DFT results

bare Cu(111), N atom (in C6H16NSi; bonded to 2 C and Si) of reacted SiH3(NiPr2) (split into C6H16NSi (on Cu) and H (on Cu)), coverage 1.14 per nm²
functional: r2SCAN ΔSCF on r2SCAN+rVV10 geometries
remark: its lab check passed, but had no case like this; other products may be lower
E$_{B}$(N 1s) (E$_{F}$ = 0, calibrated to one experimental line): 397.85 eV

gas-phase dissociation AsCl2(NEtMe)⁻ → AsCl2 + NEtMe⁻
functional: ωB97M-V//ωB97X-D3(BJ)
remark: not checked against measurements
dissociation energy D_0: 3.28 eV

adsorbate-free monoclinic HfO$_{2}$(001) surface, ordered monolayer of the phosphonic acid C11H25O4P (R-PO(OH)2 → RPO3H* + H*, R = 11-hydroxyundecyl, H* on a surface anion), 3.79 molecules per square nanometre, with 1 in the computational cell
functional: r2SCAN+rVV10 on rev-vdW-DF2 geometries
remark: not checked against measurements; includes a rearrangement of the surface
average reaction energy per adsorbate (uncoated surface and gas as reference, negative = favourable): -4.79 eV

cleavage of the LaCl$_{3}$–C$_{2}$H$_{4}$ bond in gas-phase LaCl$_{3}$(C$_{2}$H$_{4}$)
functional: PBE0-D3(BJ)//ωB97X-D3(BJ)
remark: not checked against measurements
bond cleavage energy at 0 K: 0.67 eV

near-interface dangling-bond defect on a Si atom bonded to three O atoms, in SiO$_{2}$ on (001) silicon (model 2), 2.6 Å into the amorphous SiO2 from interface 1, total charge 0, reaction: Si• + HF → Si-F + H
functional: LC-ωPBE + transition-state theory with a kT/h prefactor
remark: one path at one site in one model; the released atom ends up bonded, not free; may include a change elsewhere in the stack; the reactants have a lower arrangement; not checked against measurements
log₁₀ of the forward reaction rate (s⁻¹) including zero-point energy at 125 °C: 5.0
log₁₀ of the forward reaction rate (s⁻¹) including zero-point energy at 400 °C: 8.5

amorphous SiO2 with 4.1 F per nm², N atom (bonded to H and 2 C; donating an H bond to F) of intact adsorbed imidazole, coverage 0.69 per nm²
functional: HSE06 ΔSCF on r2SCAN+rVV10 geometries
remark: its lab check passed, but had no case like this; one small patch, and a learned potential made the glass; the surface is metastable, as it has a lower form
N 1s BE (vs. E$_{vac}$ of the adsorbate-free surface, one-point calibration to experiment): 407.88 eV

reaction NbI$_{4}$(g) + e⁻ → NbI$_{3}$⁺(g) + I⁻(g) + e⁻
functional: B2GP-PLYP-D3(BJ)//ωB97X-D3(BJ)
remark: not checked against measurements
thermodynamic threshold (T = 0 K): 7.37 eV

gaseous Ta(SiMe3)F4, name: tetrafluoro(trimethylsilyl)tantalum
functional: ωB97X-D3(BJ)
widest F–Ta–Si angle: 111 degrees

amorphous indium zinc oxide with an atomic In:Zn ratio of 1:2, Zn atom (bonded to 4 O; 3.87 Å from the defect) at an O vacancy holding one H (charge -1; as H on metal; the missing O was bonded to 2 In and 2 Zn; nearest metals Zn at 1.9 Å, Zn at 2.0 Å, In at 2.2 Å, In at 2.4 Å and Zn at 3.3 Å)
functional: DFT (r2SCAN)
remark: not checked against measurements; a learned potential made the glass; it may ionize in a larger cell; metals trap two of the electrons, and in HSE06 such forms are almost never as stable as charge +1; without the cell's charged background, about 0.2 eV higher per unit of positive charge; with the core hole its sign may differ
Zn 1s XPS binding energy shift (initial-state approximation) referenced to the mean of all Zn sites in the defect-free film: 0.05 eV
initial-state Zn 1s core-level binding energy shift relative to the same atom in the defect-free structure: 0.01 eV

Hf-substituted perovskite SrTiO$_{3}$ (1 Hf on Ti sites per 4 formula units), epitaxial (001) film, -1% in-plane biaxial strain, P4 symmetry, axes a$_{pc}$ ≤ b$_{pc}$
functional: r2SCAN+rVV10
remark: this method missed its lab check; functionals give different space groups; for one orientation of the dopants; the cell is polar, so this may be a frozen ferroelectric's response; r2SCAN+rVV10 missed a lab check of how strain shifts anatase's soft mode; omits the quantum motion that keeps real SrTiO3 non-polar
soft-mode frequency along the a axis: 43 1/cm
ω$_{soft}$ (E ∥ b): 43 1/cm
frequency of the soft mode polarized along c: 169 1/cm
soft-mode fraction of the ionic dielectric constant along a: 0.27
soft-mode fraction of the ionic dielectric constant along b: 0.27
fraction of the c-axis ionic permittivity due to the soft mode: 0.29

interstitial O in amorphous In-Ga oxide (In:Ga = 2:1), at a site where it rests at charge 0 as a peroxide ion, with O bonded to Ga at 2.14 Å, In at 2.24 Å, In at 2.44 Å, and O bonded to Ga at 2.05 Å, In at 2.23 Å, In at 2.40 Å, In at 2.63 Å, Fermi level at the conduction band minimum, against ½O2
functional: DFT (r2SCAN)
remark: a learned potential made the glass; not checked against measurements, and a related check on crystals missed; one site in one model
ΔE$_{f}$ (charge 0): 1.09 eV
ΔE$_{f}$ (charge -2): -0.94 eV

Al$_{0.67}$Sc$_{0.33}$N:P (wurtzite, 2.08% of anion sites substituted), single-domain, fully relaxed Al$_{32}$Sc$_{16}$PN$_{47}$ supercell, one special quasi-random structure
functional: DFT (LDA)
remark: not checked against measurements
elastic constant C$_{11}$: 304 GPa
elastic constant C$_{12}$: 158 GPa
elastic constant C$_{13}$: 135 GPa
elastic constant C$_{33}$: 195 GPa
elastic constant C$_{44}$: 98 GPa

gas-phase ion-pair formation e⁻ + NiCp(allyl) → NiCp⁺ + allyl⁻ + e⁻
functional: r2SCAN-D4//ωB97X-D3(BJ)
remark: not checked against measurements
thermodynamic threshold (T = 0 K): 9.77 eV

W(110), with half a layer of O in threefold hollows (2×1), etch step HBr(g) → Br (on 3 W) + H (on 1 O) (HBr splitting its H-Br bond, starting over W and O), 1.13 nm² cell
functional: rev-vdW-DF2//r2SCAN+rVV10
remark: not checked against measurements
adsorption energy of the reactant in the initial state, negative when bound: -0.31 eV
reaction energy ΔE$_{r}$ from the isolated reactants to the product: -1.17 eV

TiN [Fm-3m], free-standing 0.48 nm diameter [100] nanowire, 8 atoms per repeat, as Ti4N4
functional: RPBE on rescaled r2SCAN geometries
DOS at E$_{F}$: 0.430 states/(eV atom)

ferroelectric LiNbO$_{3}$ [R3c, no. 161], arsenic interstitial defect ($\mathrm{As_{i}}$)
functional: r2SCAN with HSE06 band edges
remark: a lower state may be missing; an unsure finite-size correction; the host's gap is unsure; the guest may have taken a host atom's site
(3+/5+) defect level above the top of the valence band: 3.08 eV
(3+/5+) defect level below the bottom of the conduction band: 1.95 eV